Simulation summary

rhombohedral FeIn<sub>2</sub>O<sub>6</sub>Pb (R3) was studied in r2SCAN+U, where its 5s orbital population per In atom (occupied states) equals 0.6, its E<sub>F</sub>-referenced center of mass of the occupied In 5s partial DOS equals -6.04 eV, its 5p orbital population per In atom (occupied states) equals 0.7, its E<sub>F</sub>-referenced center of mass of the occupied In 5p partial DOS equals -4.42 eV, its 2p orbital population per O atom (occupied states) equals 5.0 and its E<sub>F</sub>-referenced center of mass of the occupied O 2p partial DOS equals -3.47 eV.
Within r2SCAN meta-GGA, monoclinic AgBaF<sub>6</sub>Zn (C2) is found to have a 4d orbital population per Ag atom (occupied states) of 9.3, a band center ε_4d − E<sub>VBM</sub> of occupied Ag states of -2.33 eV, a 5p orbital population per Ba atom (occupied states) of 5.9, a band center ε_5p − E<sub>VBM</sub> of occupied Ba states of -9.98 eV, a 3d orbital population per Zn atom (occupied states) of 10 and a band center ε_3d − E<sub>VBM</sub> of occupied Zn states of -3.33 eV.
Within r2SCAN+rVV10, tetragonal Bi<sub>5</sub>La<sub>8</sub>Se (I-4) is found to have a 5d orbital population per La atom (occupied states) of 2.2, an E<sub>F</sub>-referenced center of mass of the occupied La 5d partial DOS of -1.99 eV, a 4f orbital population per La atom (occupied states) of 0.1, an E<sub>F</sub>-referenced center of mass of the occupied La 4f partial DOS of -1.62 eV, a 6s orbital population per Bi atom (occupied states) of 1.5 and an E<sub>F</sub>-referenced center of mass of the occupied Bi 6s partial DOS of -10.90 eV.
Within r2SCAN+rVV10, monoclinic C<sub>4</sub>H<sub>14</sub>Br<sub>4</sub>N<sub>2</sub>Pd (P2<sub>1</sub>/c) is found to have a 2p orbital population per C atom (occupied states) of 2.9, a band center ε_2p − E<sub>VBM</sub> of occupied C states of -5.70 eV, a 4p orbital population per Br atom (occupied states) of 5.5 and a band center ε_4p − E<sub>VBM</sub> of occupied Br states of -2.27 eV.
Within r2SCAN meta-GGA, orthorhombic GeV<sub>5</sub> (Cmmm) is found to have a 3d orbital population per V atom (occupied states) of 4.0, an E<sub>F</sub>-referenced center of mass of the occupied V 3d partial DOS of -1.48 eV, a 4s orbital population per Ge atom (occupied states) of 1.4, an E<sub>F</sub>-referenced center of mass of the occupied Ge 4s partial DOS of -9.62 eV, a 4p orbital population per Ge atom (occupied states) of 3.2 and an E<sub>F</sub>-referenced center of mass of the occupied Ge 4p partial DOS of -3.73 eV.
Within r2SCAN meta-GGA, tetragonal MoPtV<sub>2</sub> (P4/mmm) is found to have a 3d orbital population per V atom (occupied states) of 3.8, an E<sub>F</sub>-referenced center of mass of the occupied V 3d partial DOS of -1.99 eV, a 4d orbital population per Mo atom (occupied states) of 5.4, an E<sub>F</sub>-referenced center of mass of the occupied Mo 4d partial DOS of -2.30 eV, a 5d orbital population per Pt atom (occupied states) of 8.8 and an E<sub>F</sub>-referenced center of mass of the occupied Pt 5d partial DOS of -4.39 eV.
Ca6As2PBr3 (C2/m) was studied in r2SCAN+rVV10, where its 4p orbital population per Br atom (occupied states) equals 5.7 and its band center ε_4p − E<sub>VBM</sub> of occupied Br states equals -4.59 eV.
Within r2SCAN meta-GGA, SrPd2GaSb (P4/nmm) is found to have a 5s orbital population per Sb atom (occupied states) of 1.6, an E<sub>F</sub>-referenced center of mass of the occupied Sb 5s partial DOS of -9.74 eV, a 5p orbital population per Sb atom (occupied states) of 3.8 and an E<sub>F</sub>-referenced center of mass of the occupied Sb 5p partial DOS of -3.14 eV.
Within r2SCAN meta-GGA, Ce5NdN6 (C2/m) is found to have a 5d orbital population per Ce atom (occupied states) of 1.6, an E<sub>F</sub>-referenced center of mass of the occupied Ce 5d partial DOS of -2.80 eV, a 4f orbital population per Ce atom (occupied states) of 1.0, an E<sub>F</sub>-referenced center of mass of the occupied Ce 4f partial DOS of -0.98 eV, a 5d orbital population per Nd atom (occupied states) of 1.6 and an E<sub>F</sub>-referenced center of mass of the occupied Nd 5d partial DOS of -2.54 eV.
Within r2SCAN meta-GGA, monoclinic InRh<sub>2</sub>Y<sub>2</sub> (C2/c) is found to have a 5p orbital population per In atom (occupied states) of 2.3 and an E<sub>F</sub>-referenced center of mass of the occupied In 5p partial DOS of -2.63 eV.
rhombohedral La<sub>2</sub>NaSe<sub>6</sub>U (R3) was studied in r2SCAN+rVV10, where its 4p orbital population per Se atom (occupied states) equals 4.6 and its band center ε_4p − E<sub>VBM</sub> of occupied Se states equals -1.55 eV.
Ba2CmO4 (Pbam) was studied in r2SCAN meta-GGA, where its 2p orbital population per O atom (occupied states) equals 5.0 and its band center ε_2p − E<sub>VBM</sub> of occupied O states equals -2.24 eV.
Within r2SCAN meta-GGA, hexagonal In<sub>3</sub>Ir<sub>2</sub>Ti<sub>3</sub> (P-62m) is found to have a 5p orbital population per In atom (occupied states) of 2.4 and an E<sub>F</sub>-referenced center of mass of the occupied In 5p partial DOS of -3.53 eV.
tetragonal AgAu<sub>5</sub>Ge (P4/mmm) was studied in r2SCAN meta-GGA, where its 4d orbital population per Ag atom (occupied states) equals 9.9, its E<sub>F</sub>-referenced center of mass of the occupied Ag 4d partial DOS equals -4.45 eV, its 5d orbital population per Au atom (occupied states) equals 9.7, its E<sub>F</sub>-referenced center of mass of the occupied Au 5d partial DOS equals -4.54 eV, its 4s orbital population per Ge atom (occupied states) equals 1.6 and its E<sub>F</sub>-referenced center of mass of the occupied Ge 4s partial DOS equals -9.23 eV.
monoclinic BS<sub>4</sub>SbSn (P2<sub>1</sub>) was studied in r2SCAN+rVV10, where its 5s orbital population per Sn atom (occupied states) equals 1.8, its band center ε_5s − E<sub>VBM</sub> of occupied Sn states equals -5.12 eV, its 5p orbital population per Sn atom (occupied states) equals 1.7, its 5s orbital population per Sb atom (occupied states) equals 1.8, its band center ε_5s − E<sub>VBM</sub> of occupied Sb states equals -8.12 eV and its 5p orbital population per Sb atom (occupied states) equals 2.4.
cubic Be<sub>13</sub>Tb (Fm-3c) was studied in r2SCAN meta-GGA, where its 5d orbital population per Tb atom (occupied states) equals 2.0 and its E<sub>F</sub>-referenced center of mass of the occupied Tb 5d partial DOS equals -2.53 eV.